Compound	Space group	System	lab value	Method	Remark	Average electron effective mass [m_e]
Cd₄SeSTe₂	I-4, tetragonal	-	-	r2SCAN meta-GGA	-	0.10
YGaF₆	Fm-3m, cubic	-	-	HISS	-	0.60
LaBiO₂Se	P2₁/m, monoclinic	-	-	r2SCAN meta-GGA	-	0.83
Cs₄RhO₄	C2/m, monoclinic	-	-	r2SCAN meta-GGA	doubtful	3.04
Mg₂Zn₄Se₄STe	Cm, monoclinic	-	-	GGA-PBEsol	-	0.13
In2Ga6Se7S	Cm	-	-	PBEsol+D3(BJ)	-	0.12
CdI2-type CaI₂	P-3m1, trigonal	two-dimensional structure, number of layers: 4	-	r²SCAN+D3(BJ)-ATM	-	0.63
SiC	P4₂/mnm, tetragonal	-	SiC (6H, P63mc): electron mass = 0.69 m_e	DFT-LDA	-	0.36